Q: What does DFT (r2SCAN) give for rhombohedral Hg5N7Zr11 in R3m?
A: The V/N is 16.1 Å³ per atom.